r2SCAN predicts that the 193Ir Mössbauer spectrum of V3WIr4 (space group Pmmm) has a mean isomer shift against Ir metal of 1.20 mm/s.